At the r²SCAN + T-matrix and Boltzmann transport level, vanadium at the C position in 3C-carborundum (1 × 10²⁰ defects per cm³ in the +1 charge state, 2 unpaired spins each, vanadium displaced to an interstitial-like position next to its vacated site, excluding scattering by free carriers) (remark: this method missed its lab check on dopants that give free carriers; leaves out scattering by the defect's spin or reorientation; may not be converged in the phonon mesh) shows a κL (300 K, defect mass perturbation only) of 292 W m⁻¹ K⁻¹.
At the r²SCAN + T-matrix and Boltzmann transport level, the O vacancy in IGZO (ZnInGaO4) (space group R3m) (1×10^20 uncharged defects per cm³ at oxygen positions with 3 Ga and 1 Zn in the first shell, ordered lattice) (remark: this method missed its lab check; the real, disordered material conducts heat much less well; a lower structure may have been missed; this charge state may not be the stable one) shows a lattice thermal conductivity along the c axis at room temperature of 16.1 W m⁻¹ K⁻¹.
At the PBEsol (partly with r²SCAN force constants) + T-matrix and Boltzmann transport level, a Ni interstitial defect (Ni_i) in wurtzite aluminium nitride (space group P63mc) (defect charge +1, spin moment 1 μB, n_def = 1×10²⁰ cm⁻³, scattering by free carriers excluded, direction-averaged) (remark: the same calculation in r2SCAN missed its lab check on dopants that give free carriers; the defect's scattering is probably a little low; leaves out scattering by the defect's spin or reorientation; sensitive to a small gap between the defect's levels) shows a lattice thermal conductivity at room temperature with defect scattering from force-constant changes only (defect mass neglected) of 113 W m⁻¹ K⁻¹.
At the HSE06 (partly with r²SCAN force constants) + T-matrix and Boltzmann transport level, an As interstitial defect (As_i) in alpha-gallium mononitride (q = +3, n_def = 1 × 10²⁰ cm⁻³, no scattering by free carriers) (remark: the same calculation in r2SCAN missed its lab check on dopants that give free carriers; the defect's scattering is probably a little low) shows a lattice thermal conductivity perpendicular to the c axis at room temperature of 89.0 W m⁻¹ K⁻¹ and a lattice thermal conductivity along the c axis at room temperature of 76.8 W m⁻¹ K⁻¹.
According to r²SCAN + T-matrix and Boltzmann transport, Sr at the Ga position (SrGa) in monoclinic gallium sesquioxide (Ga_oct site, q = -1, 1×10²⁰ defects cm⁻³, without phonon-electron scattering, cell with b < c < a) (remark: this method missed its lab check on dopants that give free carriers; the defect's scattering is probably a little low) has a lattice contribution to the thermal conductivity parallel to a at room temperature of 10.9 W m⁻¹ K⁻¹, a lattice thermal conductivity along the b axis at room temperature of 17.4 W m⁻¹ K⁻¹ and a lattice thermal conductivity κL along c* at room temperature of 13.6 W m⁻¹ K⁻¹.
According to PBEsol (partly with r²SCAN force constants) + T-matrix and Boltzmann transport, P at the Te position (PTe) in cubic zinc telluride (q = -1, n_def = 1 × 10²⁰ cm⁻³, no scattering by free carriers) (remark: the same calculation in r2SCAN missed its lab check on dopants that give free carriers) has a κL (300 K, defect mass perturbation only) of 17.9 W m⁻¹ K⁻¹.
According to HSE06 (partly with r²SCAN force constants) + T-matrix and Boltzmann transport, Co at the In position (CoIn) in cubic indium monoarsenide (space group F-43m) (charge state -1, 3 unpaired electrons, free-carrier scattering neglected, defect concentration 1 × 10²⁰ cm⁻³) (remark: the same calculation in r2SCAN missed its lab check on dopants that give free carriers; leaves out scattering by the defect's spin or reorientation) has a κL (300 K, defect mass perturbation only) of 24.0 W m⁻¹ K⁻¹.
According to PBEsol (partly with r²SCAN force constants) + T-matrix and Boltzmann transport, H on N's site in β-Si3N4 (space group P63/m) (2c (on the threefold axis) N site, charge -2, H relaxed off the site, like an interstitial beside a vacancy, no free-carrier scattering, 1e20 defects/cm³, averaged over directions) (remark: the same calculation in r2SCAN missed its lab check on dopants that give free carriers; the defect's scattering is probably a little low; this method makes the pure crystal's conductivity far too high; rough, as an atom is too loosely held to be harmonic) has a κph at room temperature for a 20 nm phonon-boundary scattering length of 16.2 W m⁻¹ K⁻¹, a κph at room temperature for a 100 nm phonon-boundary scattering length of 30.7 W m⁻¹ K⁻¹ and a κph at room temperature for a 1000 nm phonon-boundary scattering length of 53.0 W m⁻¹ K⁻¹.
According to r²SCAN + T-matrix and Boltzmann transport, a substitutional Ba dopant (BaC) in diamond (carbon) (charge state -2, free-carrier scattering neglected) (remark: this method missed its lab check on dopants that give free carriers) has a kL (300 K, defect conc. 1e17 cm⁻³) of 2310 W m⁻¹ K⁻¹, a κ_lat(300 K) at a defect concentration of 1×10¹⁸ cm⁻³ of 2130 W m⁻¹ K⁻¹, a lattice thermal conductivity κl (300 K, 1e19 defects/cm³) of 1330 W m⁻¹ K⁻¹ and a lattice thermal conductivity κL (300 K, 1e20 defects/cm³) of 372 W m⁻¹ K⁻¹.
At the PBEsol (partly with r²SCAN force constants) + T-matrix and Boltzmann transport level, Gd at the In position (GdIn) in bixbyite diindium trioxide (space group Ia-3) (In position of site symmetry C2, charge state 0, defect density 1E20/cm³) (remark: the same calculation in r2SCAN missed its lab check) shows a κL (300 K, defect mass perturbation only) of 12.5 W m⁻¹ K⁻¹ and a phonon thermal conductivity at room temperature with defect-induced force-constant changes but no mass difference of 12.5 W m⁻¹ K⁻¹.
At the PBEsol (partly with r²SCAN force constants) + T-matrix and Boltzmann transport level, Ni on In's site in zinc-blende InP (space group F-43m) (charge -1, 2 unpaired electrons, no free-carrier scattering) (remark: the same calculation in r2SCAN missed its lab check on dopants that give free carriers; the defect's scattering is probably a little low; leaves out scattering by the defect's spin or reorientation; from a small supercell, whose images affect the defect strongly; sensitive to a small gap between the defect's levels) shows a kL (300 K, defect conc. 1e17 cm⁻³) of 50.6 W m⁻¹ K⁻¹, a κ_lat(300 K) at a defect concentration of 1×10¹⁸ cm⁻³ of 46.8 W m⁻¹ K⁻¹, a lattice thermal conductivity κl (300 K, 1e19 defects/cm³) of 31.2 W m⁻¹ K⁻¹ and a lattice thermal conductivity κL (300 K, 1e20 defects/cm³) of 12.5 W m⁻¹ K⁻¹.
According to r²SCAN + T-matrix and Boltzmann transport, a Co interstitial defect (Co_i) in zinc-blende boron monophosphide (charge state +1, 2 unpaired electrons, free-carrier scattering neglected, defect concentration 1 × 10²⁰ cm⁻³) (remark: this method missed its lab check on dopants that give free carriers; leaves out scattering by the defect's spin or reorientation) has a lattice thermal conductivity at room temperature with defect scattering from force-constant changes only (defect mass neglected) of 333 W m⁻¹ K⁻¹.